Calculated properties

Q: What does r²SCAN give for CuPdSe2 (space group Pmna)?
A: The real part ε1 of the complex permittivity for 633 nm light is 2.8 and the imaginary part of the dielectric function at 633 nm is 13.

Task: estimate the r²SCAN result for Sc2TaRu5Si2 (space group P4/mbm, #127).
Answer: real part ε1 of the complex permittivity for 633 nm light 20 and imaginary part of the dielectric function at 633 nm 18

Task: estimate the r²SCAN result for BaNiZn (space group Pnma).
Answer: real part ε1 of the complex permittivity for 633 nm light -4.0 and imaginary part of the dielectric function at 633 nm 13

Task: estimate the r2SCAN+rVV10 result for Y4Sb3S (space group Cmmm, #65).
Answer: real part ε1 of the complex permittivity for 633 nm light 8.9 and imaginary part of the dielectric function at 633 nm 9.2